Calculations on a surface Si atom (bonded to 3 Si, and to Cl of the adsorbate; 1.5 Å below the adsorbate-free surface's top heavy atom) beside reacted BCl3 (split into BCl2F (with F from the slab, with no bond to the surface) and Cl (on Si)) on Si(100)-(2×1), with one F on each dimer atom (coverage 0.85 per nm²) with r²SCAN+rVV10 (remark: other products may be lower) yield a shortest bond length Si-Si of 2.35 Å, a longest bond length Si-Si of 2.42 Å and a bond length Si-Cl (to the adsorbate) of 2.06 Å.

Calculations on a surface Si atom (bonded to 3 Si and 4 Ti, and to O of the adsorbate; level with the adsorbate-free surface's top heavy atom) beside intact adsorbed CF3COOH on bare C54-TiSi2(001) (coverage 0.64 per nm²) with r²SCAN+rVV10 (remark: the thin slab distorts; the surface is metastable, as it has a lower form) yield a shortest bond length Si-Si of 2.50 Å, a longest bond length Si-Si of 2.61 Å, a shortest bond length Si-Ti of 2.58 Å, a longest bond length Si-Ti of 2.98 Å and a bond length Si-O (to the adsorbate) of 1.84 Å.

With r²SCAN+rVV10, we obtain for a surface Si atom (bonded to 2 Si and Ge, and to O of the adsorbate; 0.7 Å below the adsorbate-free surface's top heavy atom) beside intact adsorbed acetic acid on buckled-dimer Si<sub>0.5</sub>Ge<sub>0.5</sub>(100)p(2×2) surface without adsorbates (coverage 0.82 per nm²) (remark: one random arrangement of the alloy) a shortest bond length Si-Si of 2.35 Å, a longest bond length Si-Si of 2.36 Å, a bond length Si-Ge of 2.50 Å and a bond length Si-O (to the adsorbate) of 1.81 Å.